Simulation summary

* V_Si + H near the SiO2/4H-SiC interface (polar faces), 0.7 Å into the 4H-SiC from interface 1, the Si face, (0001), of 4H-SiC against SiO2: TASK (remark: one site in one model; a metastable level in HSE06; includes a wider rearrangement of the stack; a broken-symmetry spin state; the same calculation in HSE06 missed its lab check) Et − Ev (+1/0), 4H-SiC 0.23 eV